DFT results

Q: What does transition-state theory on rev-vdW-DF2//r²SCAN+rVV10 give for the reaction C6H6N* + H2O → aniline + OH* at a full inhibitor layer of aniline (bound by aniline → C6H6N* + ½ H2; 2.0 per nm²) on bare W(110) (1.48 nm² cell, gas at 10 Pa) (remark: r2SCAN+rVV10 missed its lab check on layers' densities and losses; a higher saddle may lie on the way; the saddle covers only part of the step; the top comes before the co-reactant splits)?
A: The log10(k_−1/s⁻¹) for the reverse step at 250 °C is 7.8 and the log10 of the reactive uptake coefficient at 250 °C is -12.4.

Task: estimate the transition-state theory on rev-vdW-DF2//r²SCAN+rVV10 result for the reaction [C4H9S]* + ZrCl4 → Cl* + [C4H9S]ZrCl3 at a full inhibitor layer of butanethiol (bound by BuSH → C4H9S* + ½ H2; 5.6 per nm²) on bare TiN(100) surface (1.78 nm² cell, gas at 10 Pa) (remark: not checked against measurements; from a constrained structure, not a true saddle; in the adsorbed product the ligand only bridges to the surface; other bonds change too; the reference layer relaxed to a lower form; the top may be a constrained point on the way into the layer; with estimated vibrations).
Answer: log10(k_−1/s⁻¹) for the reverse step at 250 °C -3.1